Simulation summary

Crystal, Space group, Case, Theory, Remark, Formation energy [eV]
Pt₉Mn₂W, P4/mmm, "neutral H at an interstitial site, 24-atom supercell, elemental reference states", DFT (r2SCAN), -, 0.48
ZrTi2VN4, F222, "neutral Zr vacancy, 32-atom cell, from the pure elements", mBEEF, doubtful: it includes the strain energy of another functional's geometry, 3.35
Al₁₂W₂NbTi, Pmmm, "neutral antisite Ti on the Al sublattice (site 4 of 6), 32-atom supercell, elemental reference states", mBEEF, doubtful: it includes the strain energy of another functional's geometry, 0.40
Zn₃S₂Se, Pm, "neutral S vacancy (site 1 of 4), 24-atom supercell, elemental reference states", DFT-LDA, doubtful: it includes the strain energy of another functional's geometry, 4.30
VTi₂HfSi₈, P1, "neutral Si vacancy (next to 2 Hf, 2 Si and 4 Ti), 36-atom supercell, elemental reference states", hybrid DFT (HSE06), doubtful: it includes the strain energy of another functional's geometry, 0.74
Ba₃SSe₂, P3̄m1, "neutral antisite S on the Se sublattice, 24-atom supercell, elemental reference states", DFT (r2SCAN), -, -0.05
PtCaP, Pmc2₁, "neutral B at an interstitial site, 24-atom supercell, elemental reference states", DFT (PBEsol), -, 2.08
RhMoZr₂, P4/mmm, "neutral antisite Zr on the Rh sublattice, 32-atom supercell, elemental reference states", r2SCAN+D3(BJ)-ATM+SOC, doubtful: it includes the strain energy of another functional's geometry, 2.21
Sc6CuTe2, P-62m, "neutral Cu-on-Te antisite, 27-atom cell, from the pure elements", DFT (r2SCAN), -, 3.18
GaIn₅P₄Sb₂, C222, "neutral antisite Sb on the P sublattice, 24-atom supercell, elemental reference states", DFT (PBEsol), doubtful: it relaxed to a cell whose proportions differ from the given one's by over 8%, 0.45
PtSn₃S₄Se₄, Pm, "neutral O at an interstitial site, 24-atom supercell, elemental reference states", SCAN, doubtful: it includes the strain energy of another functional's geometry, -1.19
MnFeNi6, P4/mmm, "neutral Ni vacancy (next to 4 Fe and 8 Ni), 32-atom cell, from the pure elements", PET-OMat-S (machine-learned potential), -, 1.82
V4Cr3Ru, Pmmm, "neutral V vacancy (next to 4 Cr and 4 Ru), 32-atom cell, from the pure elements", DFT (r2SCAN), -, 3.86
Sn4SeTe3, Cmmm, "neutral Se vacancy, 32-atom cell, from the pure elements", DFT (PBEsol), -, 2.29
Cd₈S₂Se₅Te, Cm, "neutral antisite Te on the Se sublattice (site 5 of 5), 32-atom supercell, elemental reference states", hybrid DFT (HSE06), -, 0.48
Al₅Ag₃, P2/m, "neutral antisite Al on the Ag sublattice (next to 5 Ag and 7 Al), silver-rich, 32 atoms/cell", optB88-vdW, doubtful: it includes the strain energy of another functional's geometry, 0.27